DFT results

With DFT (PBEsol), we obtain for a kink in the step along [010] on the (100) surface of cubic TiN (space group Fm-3m, No. 225) (unreconstructed, from the vicinal (13 -1 3) slab (kink spacing 6.3 Å, terrace width 9.1 Å), averaged over the two kink types) (remark: the same calculation in r2SCAN+rVV10 missed its lab check) a kink formation energy Ek of 566 meV. With harmonic transition-state theory on RPBE//rev-vdW-DF2, we obtain for the dissociation of adsorbed Co(CO)3(NO) into adsorbed Co(CO)2(NO) and CO on the Al/Co-terminated CoAl(110) surface bearing 4.4 CH3 per nm² (supercell area of 0.91 nm²) (remark: the layer rearranges into a higher form than its reference, and a lower one may exist; the saddle has no imaginary mode on a rigid slab; may be too fast, as any rise to the separated fragments isn't counted; further bonds break past the saddle) a log10(kf/s⁻¹) at 200 °C of 12.7, a log10(kf/s⁻¹) at 300 °C of 12.7 and a log10(kf/s⁻¹) at 400 °C of 12.7. Calculations on In on Si's site with added H near the interface of pseudomorphic Si0.75Ge0.25 on Si(001) (3.4 Å deep in Si0.75Ge0.25, measured from interface 1) with HSE06 hybrid DFT (remark: one site in one model) yield a net spin moment of the cell at charge 0 of 0.00 μ_B. With RPBE//r2SCAN+rVV10, we obtain for the etch step (*Ge)GeCl3 + HCl(g) → *GeH + GeCl4(g) (HCl breaking the last Ge-Ge back bond; once the site has reacted with 2 Cl2) on (2×1)-reconstructed Si0.5Ge0.5(100) surface with each dimer atom terminated by one chlorine atom (at the Ge initially coordinated to three Cl (2.17, 2.17, 2.18 Å) and one Ge (2.57 Å), cleavage of its 2.57 Å bond, 1.22 nm² surface cell) (remark: not checked against measurements; includes the strain of a crowded layer; one random arrangement of the alloy) an E_ads of the reactant (negative if bound) of 0.06 eV.